Calculated properties

With PBEsol, we obtain for ordered InP₀.₇₅As₀.₂₅ (space group Amm2) (remark: doubtful: the gap is so narrow that the bands may be inverted) a m_e* of 0.02 m0. Calculations on α-tin selenide (space group Pnma) (+0.75% shear, axes [001] and [100]) with rev-vdW-DF2 yield a m_e* of 0.15 m0. With PBE, we obtain for CrCl₂ (chromium(II) chloride) (space group Pnn2) ((001) biaxial strain, ε = -2.4%) (remark: doubtful) a m_e* of 1.99 m0. With WC, we obtain for La₂ScAlO₆ (space group Pm) a m_e* of 0.64 m0. Calculations on InGa₂AlO₆ (space group Cm) (-3% strain along [100], no Poisson relaxation) with PBE yield a m_e* of 0.25 m0. Calculations on a sheet of ordered MoS₀.₅Se₁.₅ (-0.75% in-plane biaxial strain) with PBEsol (remark: doubtful) yield a m_e* of 0.65 m0. Experimentally, Te (P3121) has an electron mass of 0.08 m_e (density-of-states). Calculations on t-tellurium with r2SCAN yield a m_e* of 0.09 m0. Experimentally, SiO2 (amorphous) has an electron mass of 0.5 m_e (film, tunnelling effective mass, thermally grown thin oxide, Fowler-Nordheim tunnelling). With PBE, we obtain for alpha-quartz silica ((0001) biaxial strain, ε = -0.5%) (remark: doubtful: the differences between the cells may be largely numerical noise or rounding) a m_e* of 0.53 m0. With PBEsol, we obtain for Mg2HgSTe2 (space group P3m1) a m_e* of 0.09 m0. Calculations on α-Bi₂SeO₅ with LDA yield a m_e* of 0.58 m0. Calculations on tetragonal potassium hexachlorostannate (-3% axial strain in the [001] direction) with rSCAN yield a m_e* of 0.58 m0. Calculations on CsLiTaNbO₆ (space group R3m) with PBE yield a m_e* of 1.05 m0.